Computed values

With r2SCAN+rVV10, we obtain for H6 K1 N2 S1 in C2/c a mean Bader charge (K) of 0.83 e, a mean Bader charge (N) of -1.17 e, a mean Bader charge (H) of 0.38 e and a mean Bader charge (S) of -0.77 e.